Computed values

Task: estimate the PBEsol ΔSCF on r2SCAN+rVV10 geometries result for an O atom (in a molecule with no bond to the surface; bonded to H and C; donating an H bond to O) of intact adsorbed hexafluoroacetylacetone (enol) on am-SiO2 with a surface OH concentration of 4.1 per nm² (adsorbed at an areal density of 0.69/nm²) (remark: its lab check passed, but had no case like this; one small patch, and a learned potential made the glass; the surface is metastable, as it has a lower form).
Answer: core-level O 1s binding energy (from the vacuum level of the adsorbate-free surface, calibrated to one measured line) 539.91 eV and core-level O 1s binding-energy shift (relative to the substrate's own line) 1.75 eV

Task: estimate the PBEsol ΔSCF on r2SCAN+rVV10 geometries result for a surface O atom (bonded to H and 2 Al, and to N of the adsorbate; donating 2 H bonds to O; level with the adsorbate-free surface's top heavy atom) beside intact adsorbed NH on hydroxylated α-Al2O3(0001) slab carrying 15.3 bridging OH groups per square nanometer of surface (adsorbed at an areal density of 0.73/nm²) (remark: at best metastable, as a reacted form is lower).
Answer: core-level O 1s binding energy (from the vacuum level of the adsorbate-free surface, calibrated to one measured line) 537.61 eV and core-level O 1s binding-energy shift (relative to the substrate's own line) 3.27 eV

Q: What does PBEsol ΔSCF on r2SCAN+rVV10 geometries give for an O atom (bonded to H and C; donating an H bond to O) of intact adsorbed EtCOOH on HfO2(-111) (monoclinic, hydroxylated, 2.3 terminal OH nm⁻² + 2.3 bridging OH nm⁻²) (adsorbed at an areal density of 0.76/nm²) (remark: its lab check passed, but had no case like this; at best metastable, as a reacted form is lower)?
A: The core-level O 1s binding energy (from the vacuum level of the adsorbate-free surface, calibrated to one measured line) is 538.15 eV and the core-level O 1s binding-energy shift (relative to the substrate's own line) is 2.80 eV.